First-principles data

1. wurtzite AlN, Zr–N defect pair (Zr_{Al}–Nᵢ), charge +1, spin 1/2, about C1 symmetry, nucleus: N with 4 Al at 1.86 to 1.90 Å, 3.73 Å from the atom with the most spin: hybrid DFT (HSE06) isotropic ¹⁴N hyperfine coupling a 5.46 MHz, axial ¹⁴N hyperfine coupling b (A∥ = a + 2b) 1.44 MHz, quadrupole coupling eQVzz/h of ¹⁴N -0.55 MHz, field-gradient asymmetry η 0.27, net spin on the atom (in its Voronoi cell) 0.025 electrons, net s spin on the atom (in its PAW sphere) 0.002 electrons